Calculated properties

compound; symmetry; functional; remark; result
NbCrC2; R-3m; GGA-PBEsol; -; average volume per atom 9.7 Å³/atom
SrLa3SbSe4; P2_1/m; r²SCAN; -; "energy relative to competing phases 53 meV atom⁻¹; cohesive energy E_c 5.04 eV per atom; electronic density of states at the Fermi level N(E_F) 0.04 per eV per atom"
Sr2GeO3; Pbca; r²SCAN; -; magnetic moment per atom 0.00 μB per atom
(121)-oriented WTeO6 surface; Imma; r²SCAN; may be polar; surface energy per unit area 0.93 J/m²
Li2Cu2O3; C2; r2SCAN+U; -; average volume per atom 9.6 Å³/atom
(10-10)-oriented Ta2Nb6Ge surface; R-3; r²SCAN; -; electron work function 4.40 eV
In5AlO4; P2/m; r²SCAN; -; magnetic moment per atom 0.00 μB per atom
TlAuS2; Cmcm; r²SCAN; -; average volume per atom 28.9 Å³/atom
YInHfTe5; P2_1/c; r2SCAN+rVV10; -; "mass per unit volume 6.31 g cm⁻³; energy relative to competing phases 57 meV atom⁻¹; cohesive energy E_c 4.24 eV per atom"
K4LiSn2N3; P1; r²SCAN; -; "mass per unit volume 2.54 g cm⁻³; energy relative to competing phases 72 meV atom⁻¹; cohesive energy E_c 2.81 eV per atom"
La2PtGe2; I4_1/amd; r²SCAN; -; formation energy -1.08 eV per atom
Ni2Au2Se5; Pca21; r2SCAN+rVV10; -; "largest local moment 1.20 μ_B; μ_0M_s 0.00 T; Fermi-level spin polarization magnitude 0.00 %"